[PET-OMAD-S+D3(BJ) (machine-learned potential)] CdSc2S4 (I-4): min. optical phonon freq. at Γ (imag. as negative) = 68.06 cm^-1
[MACE-MPA-0 (machine-learned potential)] MgSnSTe (P4/mmm): shear modulus (VRH average) = 23.47 GPa, Hill-averaged Young's modulus = 60.26 GPa, elastic stiffness c11 = 89.92 GPa, elastic stiffness c12 = 43.96 GPa, elastic stiffness c13 = 19.01 GPa, elastic stiffness c33 = 79.57 GPa
[PET-OMat-S (machine-learned potential)] HfMo2N3 (P-6m2), (10-10)-plane biaxial strain: +3%, cell clamped out of plane: E_strained − E_unstrained = 43.70 meV atom⁻¹, average in-plane stress (σ_xx + σ_yy)/2 (tensile > 0) = 20.48 GPa
[HSE06 hybrid DFT] 1T-HfSe2: calculated bandgap = 1.16 eV; vs experimental value: band gap 1.1 eV
[GGA-PBE] ZrTaV2Co2 (Amm2): net magnetic moment μ = 0.00 μB/atom
[MACE-MPA-0 (machine-learned potential)] BaZrGe2 (Pmn2_1), under uniaxial strain of +2% in the [010] direction: E_strained − E_unstrained = 1.893 meV atom⁻¹, applied uniaxial stress (σ > 0 for tension) = 1.179 GPa
[GGA-PBEsol] Cd3B2Ge3C2 (P-6m2), P = 1.5 GPa: calculated bandgap = 0.00 eV
[PBE+D3(BJ)] PtNiO4 (C2/m), -3% equibiaxial strain in (100): volume per atom = 10.8 Å³/atom
[GGA-PBE] Ho2HfV2Ga6 (Pmmn): heat of formation = -0.41 eV per atom
[rev-vdW-DF2] NiSnS3 (R3m), +2.25% shear, axes [1-100] and [11-20]: DOS near E_F (about ±0.2 eV) = 0.498 states/eV per atom, E_strained − E_unstrained = 1.464 meV atom⁻¹, shearing stress = 1.127 GPa
[GGA-PBE] TiMoN2 (P6_3/mmc): volume per atom = 9.9 Å³/atom
[DFT-LDA] BiVTe3, sheet, on the lattice of BiSbTe3: net magnetic moment μ = 0.40 μB/atom